Calculated properties

At the r²SCAN level, Ti3Ba8SiS16 [Pm] shows a calculated EP at the smallest direct gap of 0.02 eV. At the r2SCAN+rVV10 level, Zr2PI2 [P-3m1] shows a formation energy of -1.34 eV/atom. According to r2SCAN+rVV10, delafossite RhAgO2 (remark: without LO-TO splitting) has a maximum zone-center phonon frequency (no LO-TO splitting) of 624 cm-1. According to r²SCAN, Si2O9P2 [C2/m] has an εs of 5.1. At the LDA level, LaIr2Sn2 [I4/mmm] shows an atomic volume of 21.1 Å³/atom. At the HSE06 level, NaScS2O8 [R3] shows a calculated band gap of 6.79 eV. At the r2SCAN+rVV10 level, In4Ag [P4/mcc] shows a formation energy of 0.00 eV/atom. According to r²SCAN, Sr8Al12O21Te2 [Cm] has a calculated EP at the smallest direct gap of 0.49 eV.